* cubic RaSrCaSeO₆ (F4̄3m, #216): DFT (r2SCAN) 4p orbital population per Se atom (occupied states) 1.4, normalized first moment of the occupied Se 4p projected density of states about the VBM -5.85 eV, 2p orbital population per O atom (occupied states) 5.1, normalized first moment of the occupied O 2p projected density of states about the VBM -2.06 eV
* trigonal BaGa₂Ge₂ (P3̄m1, #164): DFT (r2SCAN) 5p orbital population per Ba atom (occupied states) 5.9, occupied Ba 5p band centre relative to E_F -13.83 eV, 4s orbital population per Ga atom (occupied states) 1.1, occupied Ga 4s band centre relative to E_F -6.71 eV, 4p orbital population per Ga atom (occupied states) 1.9, occupied Ga 4p band centre relative to E_F -4.11 eV
* TiNbSi2Sb2 (P4mm): DFT (r2SCAN) 3d orbital population per Ti atom (occupied states) 3.1, occupied Ti 3d band centre relative to E_F -1.70 eV, 4d orbital population per Nb atom (occupied states) 4.5, occupied Nb 4d band centre relative to E_F -2.53 eV, 3p orbital population per Si atom (occupied states) 2.8, occupied Si 3p band centre relative to E_F -3.74 eV
* rhombohedral Na₂LiLaCl₆ (R3, #146): r2SCAN+rVV10 5d orbital population per La atom (occupied states) 1.5, 4f orbital population per La atom (occupied states) 0.2, normalized first moment of the occupied La 4f projected density of states about the VBM -0.52 eV, 3p orbital population per Cl atom (occupied states) 5.6, normalized first moment of the occupied Cl 3p projected density of states about the VBM -0.84 eV
* triclinic AgCo₂F₆ (P1̄, #2): r2SCAN+U 4d orbital population per Ag atom (occupied states) 9.4, normalized first moment of the occupied Ag 4d projected density of states about the VBM -2.28 eV, 3d orbital population per Co atom (occupied states) 7.1, normalized first moment of the occupied Co 3d projected density of states about the VBM -2.51 eV, 2p orbital population per F atom (occupied states) 5.7, normalized first moment of the occupied F 2p projected density of states about the VBM -4.02 eV
* tetragonal Na₂SrBiH (P4/mmm, #123): r2SCAN+rVV10 6s orbital population per Bi atom (occupied states) 1.8, normalized first moment of the occupied Bi 6s projected density of states about the VBM -9.93 eV, 6p orbital population per Bi atom (occupied states) 4.8, normalized first moment of the occupied Bi 6p projected density of states about the VBM -1.40 eV, 1s orbital population per H atom (occupied states) 1.6, normalized first moment of the occupied H 1s projected density of states about the VBM -4.11 eV
* Pd3Sn2Ge (P21/m): DFT (r2SCAN) 4s orbital population per Ge atom (occupied states) 1.5, occupied Ge 4s band centre relative to E_F -8.67 eV, 4p orbital population per Ge atom (occupied states) 2.6, occupied Ge 4p band centre relative to E_F -3.73 eV
* CsAcSe2 (R-3m): r2SCAN+rVV10 5p orbital population per Cs atom (occupied states) 6.0, normalized first moment of the occupied Cs 5p projected density of states about the VBM -7.64 eV, 6d orbital population per Ac atom (occupied states) 1.7, 5f orbital population per Ac atom (occupied states) 0.4, normalized first moment of the occupied Ac 5f projected density of states about the VBM -1.73 eV, 4p orbital population per Se atom (occupied states) 4.8
* orthorhombic Cs₂PdClF₃ (Amm2, #38): DFT (r2SCAN) 5p orbital population per Cs atom (occupied states) 6.0, normalized first moment of the occupied Cs 5p projected density of states about the VBM -6.76 eV, 4d orbital population per Pd atom (occupied states) 8.5, normalized first moment of the occupied Pd 4d projected density of states about the VBM -1.32 eV, 3p orbital population per Cl atom (occupied states) 5.5, normalized first moment of the occupied Cl 3p projected density of states about the VBM -2.08 eV
* monoclinic Na₂MoO₂F₄ (P2₁/c, #14): DFT (r2SCAN) 4d orbital population per Mo atom (occupied states) 3.2, normalized first moment of the occupied Mo 4d projected density of states about the VBM -3.80 eV, 2p orbital population per O atom (occupied states) 4.6, normalized first moment of the occupied O 2p projected density of states about the VBM -1.65 eV, 2p orbital population per F atom (occupied states) 5.6, normalized first moment of the occupied F 2p projected density of states about the VBM -2.54 eV
* ScSnO2F (P4mm): DFT (r2SCAN) 2p orbital population per O atom (occupied states) 5.0, normalized first moment of the occupied O 2p projected density of states about the VBM -3.24 eV, 2p orbital population per F atom (occupied states) 5.6, normalized first moment of the occupied F 2p projected density of states about the VBM -4.80 eV
* orthorhombic Ti₄Cr₃Mn₅ (Amm2, #38): DFT (r2SCAN) 3d orbital population per Ti atom (occupied states) 2.9, occupied Ti 3d band centre relative to E_F -1.45 eV, 3d orbital population per Cr atom (occupied states) 5.2, occupied Cr 3d band centre relative to E_F -2.10 eV, 3d orbital population per Mn atom (occupied states) 5.8, occupied Mn 3d band centre relative to E_F -2.37 eV
* tetragonal Sr₂CaAu₂ (P4/mbm, #127): DFT (r2SCAN) 5d orbital population per Au atom (occupied states) 9.9, occupied Au 5d band centre relative to E_F -4.71 eV
* Li2EuGeO2S2 (C2): DFT (r2SCAN) 5d orbital population per Eu atom (occupied states) 0.9, normalized first moment of the occupied Eu 5d projected density of states about the VBM -5.15 eV, 4f orbital population per Eu atom (occupied states) 7.0, normalized first moment of the occupied Eu 4f projected density of states about the VBM -0.08 eV, 4s orbital population per Ge atom (occupied states) 0.8, normalized first moment of the occupied Ge 4s projected density of states about the VBM -10.74 eV
* rhombohedral YNi₉Zn₂ (R3̄m, #166): DFT (r2SCAN) 4d orbital population per Y atom (occupied states) 2.4, occupied Y 4d band centre relative to E_F -2.97 eV, 3d orbital population per Ni atom (occupied states) 8.9, occupied Ni 3d band centre relative to E_F -2.02 eV, 3d orbital population per Zn atom (occupied states) 10, occupied Zn 3d band centre relative to E_F -7.25 eV
* monoclinic Y₂PdSn₂ (C2/m, #12): DFT (r2SCAN) 4d orbital population per Y atom (occupied states) 2.0, occupied Y 4d band centre relative to E_F -2.08 eV, 4d orbital population per Pd atom (occupied states) 9.3, occupied Pd 4d band centre relative to E_F -3.40 eV, 5s orbital population per Sn atom (occupied states) 1.3, occupied Sn 5s band centre relative to E_F -7.84 eV
* RaFe2(PO4)2 (P-1): r2SCAN+U 3d orbital population per Fe atom (occupied states) 6.2, normalized first moment of the occupied Fe 3d projected density of states about the VBM -3.78 eV, 3p orbital population per P atom (occupied states) 1.1, normalized first moment of the occupied P 3p projected density of states about the VBM -6.91 eV, 2p orbital population per O atom (occupied states) 5.1, normalized first moment of the occupied O 2p projected density of states about the VBM -4.71 eV
* orthorhombic Hf₃O₃N₂ (Cmcm, #63): DFT (r2SCAN) 5d orbital population per Hf atom (occupied states) 1.8, normalized first moment of the occupied Hf 5d projected density of states about the VBM -3.44 eV, 2p orbital population per O atom (occupied states) 4.9, normalized first moment of the occupied O 2p projected density of states about the VBM -3.51 eV, 2p orbital population per N atom (occupied states) 4.2, normalized first moment of the occupied N 2p projected density of states about the VBM -1.81 eV
* rhombohedral LaMgPt₄Al₂ (R3̄m, #166): DFT (r2SCAN) 5d orbital population per La atom (occupied states) 2.0, occupied La 5d band centre relative to E_F -2.33 eV, 4f orbital population per La atom (occupied states) 0.2, occupied La 4f band centre relative to E_F -1.89 eV, 5d orbital population per Pt atom (occupied states) 9.1, occupied Pt 5d band centre relative to E_F -3.62 eV
* orthorhombic Sr₄RhZn₃ (Pmm2, #25): DFT (r2SCAN) 4d orbital population per Rh atom (occupied states) 9.1, occupied Rh 4d band centre relative to E_F -1.68 eV, 3d orbital population per Zn atom (occupied states) 10, occupied Zn 3d band centre relative to E_F -7.28 eV
* Zr5Ga3 (P63/mcm): DFT (r2SCAN) 4d orbital population per Zr atom (occupied states) 2.9, occupied Zr 4d band centre relative to E_F -1.33 eV, 4s orbital population per Ga atom (occupied states) 1.1, occupied Ga 4s band centre relative to E_F -6.25 eV, 4p orbital population per Ga atom (occupied states) 2.5, occupied Ga 4p band centre relative to E_F -1.72 eV
* tetragonal HfZrIr₄Zn₂ (P4/mmm, #123): DFT (r2SCAN) 3d orbital population per Zn atom (occupied states) 10, occupied Zn 3d band centre relative to E_F -7.49 eV
* monoclinic Ag₅Si₂Te₇ (Cc, #9): r2SCAN+rVV10 4d orbital population per Ag atom (occupied states) 9.9, occupied Ag 4d band centre relative to E_F -3.91 eV, 3p orbital population per Si atom (occupied states) 2.5, 5s orbital population per Te atom (occupied states) 1.8, occupied Te 5s band centre relative to E_F -11.19 eV, 5p orbital population per Te atom (occupied states) 4.5
* rhombohedral CaNi₂RuGa₄ (R3̄m, #166): DFT (r2SCAN) 3d orbital population per Ni atom (occupied states) 8.9, occupied Ni 3d band centre relative to E_F -2.06 eV, 4d orbital population per Ru atom (occupied states) 7.5, occupied Ru 4d band centre relative to E_F -2.62 eV, 4s orbital population per Ga atom (occupied states) 1.2, occupied Ga 4s band centre relative to E_F -6.84 eV
* monoclinic Ca₂NiCoSi₄O₁₂ (C2, #5): r2SCAN+U 3d orbital population per Ni atom (occupied states) 8.2, normalized first moment of the occupied Ni 3d projected density of states about the VBM -2.63 eV, 3d orbital population per Co atom (occupied states) 7.2, normalized first moment of the occupied Co 3d projected density of states about the VBM -2.14 eV, 3p orbital population per Si atom (occupied states) 0.9, normalized first moment of the occupied Si 3p projected density of states about the VBM -5.52 eV
* monoclinic Zr₆CN₅ (C2/m, #12): DFT (r2SCAN) 4d orbital population per Zr atom (occupied states) 2.5, occupied Zr 4d band centre relative to E_F -4.21 eV, 2p orbital population per C atom (occupied states) 3.3, occupied C 2p band centre relative to E_F -3.86 eV, 2p orbital population per N atom (occupied states) 4.2, occupied N 2p band centre relative to E_F -5.12 eV
* tetragonal Y₅NiZn₄ (P4/mmm, #123): DFT (r2SCAN) 4d orbital population per Y atom (occupied states) 2.5, occupied Y 4d band centre relative to E_F -1.80 eV, 3d orbital population per Ni atom (occupied states) 8.9, occupied Ni 3d band centre relative to E_F -1.74 eV, 3d orbital population per Zn atom (occupied states) 9.9, occupied Zn 3d band centre relative to E_F -7.23 eV
* tetragonal Ti₃P (P4₂/n, #86): DFT (r2SCAN) 3d orbital population per Ti atom (occupied states) 3.0, occupied Ti 3d band centre relative to E_F -1.42 eV, 3p orbital population per P atom (occupied states) 3.9, occupied P 3p band centre relative to E_F -4.39 eV
* monoclinic C₇H₇NO₄S (P2₁/c, #14): r2SCAN+rVV10 2p orbital population per N atom (occupied states) 2.0, normalized first moment of the occupied N 2p projected density of states about the VBM -7.22 eV, 3p orbital population per S atom (occupied states) 1.8, normalized first moment of the occupied S 3p projected density of states about the VBM -6.09 eV
* Zr3NiIr2In2Al (Amm2): DFT (r2SCAN) 5s orbital population per In atom (occupied states) 1.1, occupied In 5s band centre relative to E_F -6.24 eV, 5p orbital population per In atom (occupied states) 2.4, occupied In 5p band centre relative to E_F -2.97 eV, 3p orbital population per Al atom (occupied states) 2.3, occupied Al 3p band centre relative to E_F -3.11 eV
* rhombohedral CaGeF (R3̄m, #166): DFT (r2SCAN) 4s orbital population per Ge atom (occupied states) 1.5, normalized first moment of the occupied Ge 4s projected density of states about the VBM -8.35 eV, 4p orbital population per Ge atom (occupied states) 3.1, normalized first moment of the occupied Ge 4p projected density of states about the VBM -2.72 eV, 2p orbital population per F atom (occupied states) 5.8, normalized first moment of the occupied F 2p projected density of states about the VBM -6.95 eV
* monoclinic CaRu(PO₄)₂ (C2/m, #12): DFT (r2SCAN) 4d orbital population per Ru atom (occupied states) 5.9, normalized first moment of the occupied Ru 4d projected density of states about the VBM -3.44 eV, 3p orbital population per P atom (occupied states) 1.0, normalized first moment of the occupied P 3p projected density of states about the VBM -6.26 eV, 2p orbital population per O atom (occupied states) 5.0, normalized first moment of the occupied O 2p projected density of states about the VBM -4.16 eV